Computed values

Formula & Symmetry & Case & Functional & Remark & Result & lab value \\
\hline
InCuSnS3 & P21/m & - & SevenNet-l3i5 (machine-learned potential) & - & shear modulus (Hill average) 12.39 GPa; Young's modulus (Hill average) 33.12 GPa; Poisson's ratio (Hill average) 0.336; longitudinal speed of sound in a polycrystal 3.130 km/s; transverse speed of sound in a polycrystal 1.555 km/s; elastic Debye temperature 187.6 K & - \\
In3Al2N3P2 & Cm & - & DFT-HSE06 & - & electron effective mass 0.14 m_e & - \\
Si4GeSn3 & P2 & - & GFN1-xTB (tight binding) & - & lowest optical phonon at the zone centre (negative if imaginary) 29.41 cm⁻¹ & - \\
ZnSrNaAs & Imm2, orthorhombic & - & optPBE-vdW & - & calculated band gap 0.48 eV & - \\
Ga$_2$CaS$_2$Te$_2$ & C2, monoclinic & - & r2SCAN+D3(BJ)-ATM & - & formation energy -1.05 eV/atom & - \\
Pb$_4$BeS$_5$ & Immm, orthorhombic & - & PET-OMAD-S (machine-learned potential) & - & lowest optical phonon at the zone centre (negative if imaginary) -292.0 cm⁻¹ & - \\
Mg2Pd2Zn & Immm & - & optB88-vdW & - & density of states within about 0.2 eV of the Fermi level 0.302 states/eV per atom & - \\
Sn$_3$Cu$_2$Sc & P6/mmm, hexagonal & - & MS-B86bl & - & volume 21.6 Å³/atom & - \\
AgLaSrSe$_3$ & Cmcm, orthorhombic & - & BEEF-vdW & - & volume 28.6 Å³/atom & - \\
AuBO2 & I-42d & - & DFT-r2SCAN & - & formation energy -1.16 eV/atom & - \\
ordered CdS$_{0.5}$Se$_{0.5}$ & I4$_1$/amd, tetragonal & (001)-plane biaxial strain: -1.5% & DFT (LDA) & - & volume 20.3 Å³/atom & - \\
BaCF & C2/m & - & M06-SX & - & calculated band gap 4.74 eV & - \\
CdZnMgSSe$_2$ & Cc, monoclinic & - & PET-OMat-S+D3(BJ) (machine-learned potential) & - & transverse speed of sound in a polycrystal 2.039 km/s; elastic Debye temperature 235.4 K & - \\
WO$_2$Cl$_2$ (tungsten dichloride dioxide) & Pmc2$_1$, orthorhombic & - & r2SCAN+rVV10 & - & formation energy -1.80 eV/atom & WO2Cl2 (phase not stated): formation enthalpy -791 kJ/mol (single crystal) \\
Sc3TiIn4 & I4/mmm & on the lattice of LuSc3In4 & DFT-r2SCAN & doubtful: two programs disagree under PBEsol & largest spin moment on one atom 1.412 μB & - \\
CoAuNi & I4mm & - & BLYP & - & magnetic moment 0.81 μB/atom & - \\